Calculated properties

crystal	system	functional	remark	quadrupole coupling C_Q of ⁷¹Ga [MHz]
amorphous InGaZnO4 (cooled at 270 K/ps)	Ga atom (bonded to 4 O; 3.36 Å from the defect) at an O vacancy (charge 0; the missing O was bonded to 2 In and 1 Ga; nearest metals In at 1.0 Å, In at 2.2 Å, Ga at 2.9 Å, Ga at 3.4 Å and Zn at 3.7 Å)	HSE06 on r2SCAN geometries	such values missed their lab check; a learned potential made the glass; the structure isn't a minimum in HSE06	-8.3